Calculated properties

## monoclinic ZrSnO<sub>4</sub> in No. 13
PBE0 results
theoretical lowest direct bandgap: 6.23 eV
theoretical SOC-corrected band gap: 6.07 eV
volumetric mass density: 6.25 g/cc
signed distance to the hull of all other phases (positive above): 37 meV atom⁻¹

## tetragonal FeTiTaO<sub>6</sub> in No. 102
r2SCAN+U results
max. atomic moment: 4.02 μB
saturation magnetisation μ_0M_s: 0.00 T
energy advantage of parallel spin alignment over the best alternative arrangement: -7 meV per magnetic atom

## orthorhombic In<sub>2</sub>TiO<sub>5</sub> (indium titanate) in No. 62
G₀W₀@r2SCAN, with spin-orbit coupling where it matters, averaged at 300 K, over all directions results
⟨m<sub>e</sub>*⟩ (G₀W₀): 0.299 m_e

## spinel magnesium thioaluminate, temperature: 300
r2SCAN results
κ<sub>L</sub> along the highest-κ direction at 300 K (r2SCAN, BTE): 10.58 W/m·K
isotope-pure κ<sub>ph</sub> at T = 300 K, averaged over directions (BTE, r2SCAN): 10.67 W/m·K
r2SCAN BTE 4ph share of heat-carrying phonon scattering at T = 300 K: 4.5 %
phonon mean free path at 50% cumulative lattice thermal conductivity at 300 K (BTE, r2SCAN): 70.6 nm
κ<sub>lat</sub> along the a axis at 300 K from the phonon Boltzmann equation in r2SCAN: 10.58 W/m·K
κ<sub>ph</sub>(300 K) parallel to b from the Peierls–Boltzmann equation at the r²SCAN level: 10.58 W/m·K